Computed values

Crystal  Space group  Theory  Remark  Enthalpy of formation [eV per atom]
NiHfSc  Pnma  HSE06 hybrid DFT  doubtful: it includes the strain energy of another functional's geometry  -0.40
Cr12Pd3Rh  Fm-3  MS1  -  0.37
Au8Ir  I4/mmm  r2SCAN meta-GGA  -  0.16
Ge2Sb2Se5  Cm  DFT-LDA  -  -0.21
Sr2In3  Fdd2  PET-OMAD-S (machine-learned potential)  -  -0.46
AgAuK2O4  Amm2  DFT-LDA  doubtful: it includes the strain energy of another functional's geometry  -0.96
Ir3VTi4  I4/mmm  DFT (PBEsol)  -  -0.76
MgCa4SrO6  C2/m  r2SCAN meta-GGA  -  -3.08
Cr2In3ScO12  Amm2  DFT (PBEsol)  -  -1.92
Ga2AgPd8  C2/m  r2SCAN+SOC  doubtful: it includes the strain energy of another functional's geometry  -0.37
Au2La  Imma  r2SCAN meta-GGA  -  -0.89
ZrHfBr4Cl2  C2  rev-vdW-DF2  -  -1.71
IrB  Cmcm  DFT-LDA  doubtful: it includes the strain energy of another functional's geometry  -0.18
BeSeO  P213  DFT (PBEsol)  -  -0.77
Ni5Pt6Si  Cmmm  r2SCAN+rVV10  -  -0.24
LaCN2Cl  P21/m  r2SCAN meta-GGA  -  -1.52
RhIrLaAs2  P4/nmm  DFT (PBEsol)  -  -0.92
YNaK2Cl6  R-3  r2SCAN meta-GGA  -  -2.41
La8Ir3  R-3  MACE-MPA-0 (machine-learned potential)  -  -0.47
ZrHf2Sc8  P-1  DFT (PBEsol)  doubtful: it relaxed to a cell whose proportions differ from the given one's by over 8%  0.04
Ir10Ta3Hf3  P2/m  SevenNet-0 (machine-learned potential)  -  -0.78
AlInS2  C2/m  DFT (PBEsol)  -  -0.80
Co5V  Cmmm  r2SCAN meta-GGA  doubtful: it includes the strain energy of another functional's geometry  -0.01
Ba2BiSbO6  R-3  vdW-DF-C09  -  -2.34
Hf4Se3STe4  Cm  rev-vdW-DF2  -  -1.12
Ta2Ba4O9  P63/m  HSE06 hybrid DFT  doubtful: it includes the strain energy of another functional's geometry  -3.10
SnNbHf  I4/mmm  DFT (PBEsol)  -  -0.35
GaInS3  P61  r2SCAN+rVV10  -  -0.87
Sn5CdTe6  C2/m  r2SCAN meta-GGA  -  -0.28
Pt2WTa5  P-4m2  BEEF-vdW  -  -0.30
GaIr2YSi  P4/nmm  HSE06 hybrid DFT  doubtful: it includes the strain energy of another functional's geometry  -1.11
HgSb2S2Cl2  C2/m  PET-OMat-S (machine-learned potential)  doubtful: it relaxed to a cell whose proportions differ from the given one's by over 8%  -0.53